First-principles data

MgHfSn2 (R-3m), (11-20) surface, 8.3 Å film by r2SCAN+SOC => N(E) within ~0.2 eV of E$_F$ 0.488 states/eV per atom
Pd$_4$Te (Fdd2, #43), (0 1 0) slab, t$_{film}$ = 9.9 Å by DFT-PBEsol => N(E) within ~0.2 eV of E$_F$ 0.881 states/eV per atom